Q: What does PBEsol give for In3Pd2 (#164) (remark: without LO-TO splitting)?
A: The highest Γ-point phonon frequency is 180 cm⁻¹.

Q: What does r²SCAN+D3(BJ) give for ordered InSe0.75S0.25 (#160) (external pressure of 1 GPa) (remark: without LO-TO splitting)?
A: The highest Γ-point phonon frequency is 273 cm⁻¹.

Task: estimate the r2SCAN result for CaGeZn (#194) (remark: without LO-TO splitting).
Answer: highest Γ-point phonon frequency 239 cm⁻¹

Task: estimate the CHGNet 0.3.0 (machine-learned potential) result for Cl5F3Pd2 (#8) (-3.6% equibiaxial strain in (001)) (remark: without LO-TO splitting).
Answer: highest Γ-point phonon frequency 478 cm⁻¹